Simulation summary

At the PET-OMAD-S (machine-learned potential) level, In1 K1 S2 (space group I4̄2d) (remark: without LO-TO splitting) shows a highest zone-center phonon frequency of 336 cm⁻¹.
According to SevenNet-l3i5 (machine-learned potential), S1 Te2 Zn3 (space group I4̄m2) (remark: without LO-TO splitting) has a highest zone-center phonon frequency of 250 cm⁻¹.
At the PET-OMat-S (machine-learned potential) level, Al2 Co1 Ni1 (space group Pmma) (remark: without LO-TO splitting) shows a highest zone-center phonon frequency of 364 cm⁻¹.
At the PBE level, Si6 Ta2 V1 (space group C222) (remark: without LO-TO splitting) shows a highest zone-center phonon frequency of 418 cm⁻¹.
At the PBE level, C2 Si1 W1 (space group R3m) (remark: without LO-TO splitting) shows a highest zone-center phonon frequency of 765 cm⁻¹.
At the PBEsol level, PdPtS2 (space group Pmm2) (remark: without LO-TO splitting) shows a highest zone-center phonon frequency of 455 cm⁻¹.
At the PET-MAD-S 1.6 (machine-learned potential) level, ordered Ga₀.₈Al₀.₂P (space group Imm2) (remark: without LO-TO splitting) shows a highest zone-center phonon frequency of 435 cm⁻¹.
According to PET-OMat-S (machine-learned potential), Co1 Ge1 Ni1 Si1 (space group P2₁) (remark: without LO-TO splitting) has a highest zone-center phonon frequency of 369 cm⁻¹.
According to SevenNet-0 (machine-learned potential), HfSiC2 (space group P3m1) (remark: without LO-TO splitting) has a highest zone-center phonon frequency of 787 cm⁻¹.
According to SevenNet-0 (machine-learned potential), Mo2 Nb1 (space group P3̄m1) (remark: without LO-TO splitting) has a highest zone-center phonon frequency of 155 cm⁻¹.
At the PET-OMAD-S (machine-learned potential) level, Ga2 Ge2 Sc1 Zr1 (space group Amm2) (remark: without LO-TO splitting) shows a highest zone-center phonon frequency of 271 cm⁻¹.
According to PBEsol, Al1 Ru2 Ta1 (space group P4/mmm) (remark: without LO-TO splitting) has a highest zone-center phonon frequency of 365 cm⁻¹.
At the PBEsol level, Al2 Ga1 In2 P5 (space group Cm) (remark: without LO-TO splitting) shows a highest zone-center phonon frequency of 433 cm⁻¹.
At the PBE level, Ge4 Si1 Sn1 (space group P3m1) (remark: without LO-TO splitting) shows a highest zone-center phonon frequency of 366 cm⁻¹.
According to EAM (force field), Co1 Fe2 Ni2 (space group I4/mmm) (remark: without LO-TO splitting) has a highest zone-center phonon frequency of 290 cm⁻¹.
According to MACE-MPA-0 (machine-learned potential), V2RuCoSi2 (space group Pmn21) (remark: without LO-TO splitting) has a highest zone-center phonon frequency of 425 cm⁻¹.
At the SevenNet-0 (machine-learned potential) level, Ga1 In2 Sb3 (space group P3m1) (remark: without LO-TO splitting) shows a highest zone-center phonon frequency of 167 cm⁻¹.
According to PBEsol, Pd1 Pt1 Te2 (space group P3̄m1) (remark: without LO-TO splitting) has a highest zone-center phonon frequency of 170 cm⁻¹.
According to PBEsol, As1 Ga1 In1 N1 (space group P3m1) (remark: without LO-TO splitting) has a highest zone-center phonon frequency of 534 cm⁻¹.
According to PBE, PdNiGe (space group Amm2) (remark: without LO-TO splitting) has a highest zone-center phonon frequency of 269 cm⁻¹.
According to SevenNet-0 (machine-learned potential), GaAlNP (space group P3m1) (remark: without LO-TO splitting) has a highest zone-center phonon frequency of 602 cm⁻¹.
At the PET-OMAD-S (machine-learned potential) level, C6 Nb1 Ti2 W3 (space group C2/m) (remark: without LO-TO splitting) shows a highest zone-center phonon frequency of 705 cm⁻¹.
According to EAM (force field), Co1 Ni1 Pt1 (space group P2/m) (remark: without LO-TO splitting) has a highest zone-center phonon frequency of 279 cm⁻¹.
At the PBEsol level, CoCu (space group P-3m1) (remark: without LO-TO splitting) shows a highest zone-center phonon frequency of 312 cm⁻¹.